Calculated properties

H2 adsorbed on Ru(0001) with 1 ML of H in fcc hollow sites (1.01 nm² cell) was studied in transition-state theory on optB88-vdW//r²SCAN+rVV10 (remark: not checked against measurements), where its log10 of the rate constant of molecular desorption in s⁻¹ (150 °C) equals 11.6, its log10 of the rate constant of molecular desorption in s⁻¹ (250 °C) equals 11.5, its log10 of the rate constant of molecular desorption in s⁻¹ (350 °C) equals 11.5 and its log10 of the rate constant of molecular desorption in s⁻¹ (450 °C) equals 11.4.
Within transition-state theory on r²SCAN+rVV10, tetrakis(dimethylamido)zirconium adsorbed on a full inhibitor layer of bis(dimethylamino)dimethylsilane (bound by SiMe2(NMe2)2 + H* → SiC4H12N* + C2H7N; 2.1 per nm²) on a-SiO2 slab with 4.1 surface OH per nm² (1.45 nm² cell) (remark: not checked against measurements; one patch of a glass that a learned potential made; the slab has a lower form; with estimated vibrations) is found to have a log10 of the rate constant of molecular desorption in s⁻¹ (150 °C) of 11.6.
Tricarbonyl(trimethylenemethane)ruthenium adsorbed on a full inhibitor layer of aniline (bound by aniline + OH* → C6H6N* + H2O; 4.2 per nm²), less one molecule per cell, on amorphous HfO2 with 6.7 OH per nm² (1.19 nm² cell) was studied in transition-state theory on HSE06-D3(BJ)//r²SCAN+rVV10 (remark: not checked against measurements; one patch of a glass that a learned potential made; with estimated vibrations), where its log10 of the rate constant of molecular desorption in s⁻¹ (150 °C) equals 12.5.
SiH2I2 adsorbed on Si(100)-(2×1), with one H on each dimer atom (1.18 nm² cell) was studied in transition-state theory on ωB97M-V//r²SCAN+rVV10 (remark: not checked against measurements), where its log10 of the rate constant of molecular desorption in s⁻¹ (150 °C) equals 12.3.
HfCl4 adsorbed on a full inhibitor layer of acetic acid (bound by AcOH → C2H3O2* + ½ H2; 7.4 per nm²), less one molecule per cell, on clean tungsten (110) surface (1.48 nm² cell) was studied in transition-state theory on optB88-vdW//r²SCAN+rVV10 (remark: not checked against measurements; a better pose may have been missed; with estimated vibrations), where its log10 of the rate constant of molecular desorption in s⁻¹ (150 °C) equals 12.2 and its log10 of the rate constant of molecular desorption in s⁻¹ (250 °C) equals 13.0.
Within transition-state theory on optB88-vdW//r²SCAN+rVV10, a full inhibitor layer of 1,3-diisopropylimidazol-2-ylidene (bound by IiPr → IiPr*) on amorphous Al2O3 with 7.2 OH per nm² (1.11 nm² cell, 0.9 molecules per nm²) (remark: r2SCAN+rVV10 missed its lab check on layers' densities and losses; one more molecule would fit; one patch of a glass that a learned potential made; the slab has a lower form) is found to have a log10 of the rate constant of molecular desorption in s⁻¹ (150 °C) of -5.7, a log10 of the rate constant of molecular desorption in s⁻¹ (250 °C) of -1.0, a log10 of the rate constant of molecular desorption in s⁻¹ (350 °C) of 2.2 and a log10 of the rate constant of molecular desorption in s⁻¹ (450 °C) of 4.5.
Bis(cyclopentadienyl)ruthenium adsorbed on a full inhibitor layer of ethanol (bound by EtOH → C2H5O* + ½ H2; 6.7 per nm²) on pristine TiN(100) (1.78 nm² cell) was studied in transition-state theory on rev-vdW-DF2//r²SCAN+rVV10 (remark: not checked against measurements; with estimated vibrations), where its log10 of the rate constant of molecular desorption in s⁻¹ (150 °C) equals 12.7.
HfCl4 adsorbed on a full inhibitor layer of 1-hexyne (bound by BuCCH → C6H9* + ½ H2; 6.1 per nm²) on bare Cu(111) (1.48 nm² cell) was studied in transition-state theory on optB88-vdW//r²SCAN+rVV10 (remark: not checked against measurements; with estimated vibrations), where its log10 of the rate constant of molecular desorption in s⁻¹ (150 °C) equals 12.7.